First-principles data

When TiO2 (P42/mnm) is measured, the smallest direct gap is 3.2 eV (rutile). When rutile TiO2 (P42/mnm) is calculated with GW (G0W0 from PBE), the computed minimum vertical band gap is 3.320 eV.

When RuNiCu2 (Pmm2) is calculated with PBE, the computed energy band gap is 0.0 eV.